Computed values

Calculations on an N vacancy (charge +3; 0.8 Å into the Al0.25Ga0.75N from the interface at the N face (000-1) of Al0.25Ga0.75N; nearest its centre are Ga at 2.3 Å, Ga at 2.3 Å and Ga at 2.4 Å) in a stack of Si3N4/Al0.25Ga0.75N (polar faces) with PBEsol on HSE06 geometries (remark: atoms' shifts narrowly missed their lab check; one small model of the interface) yield a defect-induced Ga 2p XPS binding energy shift in the initial-state approximation, averaged over 2 atoms located 2.3 Å from the center of the defect of 1.80 eV, an initial-state Ga 2p binding energy shift due to the defect, for a single atom 2.4 Å from the defect centre of 1.71 eV, an initial-state Si 2p binding energy shift due to the defect, for a single atom 2.4 Å from the defect centre of 1.49 eV, an initial-state N 1s binding energy shift due to the defect, for a single atom 2.7 Å from the defect centre of 1.14 eV, an initial-state N 1s binding energy shift due to the defect, for a single atom 2.8 Å from the defect centre of 1.22 eV and an initial-state N 1s binding energy shift due to the defect, for a single atom 3.0 Å from the defect centre of 1.08 eV.